Calculated properties

MACE-MPA-0 (machine-learned potential) predicts that C54 TiSi2 (space group Fddd) (-3.6% biaxial strain in the (001) plane) has a softest optical mode frequency at q = 0 (negative if unstable) of 185.8 cm-1.

GGA-PBEsol gives GaAl3PBi3 (space group Cm) a softest optical mode frequency at q = 0 (negative if unstable) of 30.81 cm-1.

rVV10 predicts that SnZrSSe3 (space group P3m1) has a softest optical mode frequency at q = 0 (negative if unstable) of 24.77 cm-1.

r²SCAN gives Cd4MgZnSe5Te (space group Cm) ((001) in-plane biaxial strain of -1%) a softest optical mode frequency at q = 0 (negative if unstable) of 33.08 cm-1.

SevenNet-l3i5 (machine-learned potential) predicts that purple plague (AuAl2) has a softest optical mode frequency at q = 0 (negative if unstable) of 192.0 cm-1.

GGA-PBEsol gives Zr3Au2Ga (space group P4/mmm) a softest optical mode frequency at q = 0 (negative if unstable) of 64.17 cm-1, a ρab (phonon-limited, 300 K) of 16.43 μΩ·cm, a phonon contribution to the c-axis resistivity at room temperature of 46.00 μΩ·cm, an electron-phonon coupling constant λ of 0.487 and an electronic mean free path at room temperature of 5.705 nm.

PET-OMAD-S (machine-learned potential) gives LiBeP (space group R-3m) a softest optical mode frequency at q = 0 (negative if unstable) of 128.2 cm-1.

GGA-PBEsol predicts that Y4AgAl3 (space group Pmmm) has a softest optical mode frequency at q = 0 (negative if unstable) of 15.13 cm-1, an electron-phonon coupling constant λ of 0.439 and an electronic mean free path at room temperature of 3.879 nm.

EAM (force field) gives Ti8Mo2NiPt (space group I4/mmm) ((100) in-plane biaxial strain of -1.5%) a softest optical mode frequency at q = 0 (negative if unstable) of 53.49 cm-1.

r²SCAN gives Ni3Co2Cu (space group P-3m1) a softest optical mode frequency at q = 0 (negative if unstable) of 135.7 cm-1.

GGA-PBEsol predicts that sodium orthovanadate (space group P-43m) has a softest optical mode frequency at q = 0 (negative if unstable) of 121.2 cm-1, an ε∞ (isotropic average) of 2.682, an average lattice thermal conductivity at room temperature of 5.933 W/mK, a mean phonon thermal conductivity κph at room temperature, excluding phonon-isotope scattering of 5.939 W/mK, a static refractive index n(0) averaged over directions of 1.638 and an optical anisotropy Δn (ne − no) of 0.000.

MACE-MPA-0 (machine-learned potential) gives CaCo2Si2 (space group I4/mmm) (uniaxial strain ∥ [110]: +2%) a softest optical mode frequency at q = 0 (negative if unstable) of 171.2 cm-1.

r²SCAN gives Li3Tl (space group Fm-3m) a softest optical mode frequency at q = 0 (negative if unstable) of 182.2 cm-1.

r²SCAN predicts that sodium thiophosphate (space group Pmn2_1) has a softest optical mode frequency at q = 0 (negative if unstable) of 34.39 cm-1.

GGA-PBEsol gives LaZnSi (space group I-4m2) a softest optical mode frequency at q = 0 (negative if unstable) of 100.8 cm-1, a ρab (phonon-limited, 300 K) of 71.98 μΩ·cm, a phonon contribution to the c-axis resistivity at room temperature of 52.33 μΩ·cm, an electron-phonon coupling constant λ of 0.507 and an electronic mean free path at room temperature of 4.818 nm.

GGA-PBEsol predicts that KMnF2Cl2 (space group P4/mmm) has a softest optical mode frequency at q = 0 (negative if unstable) of 87.62 cm-1.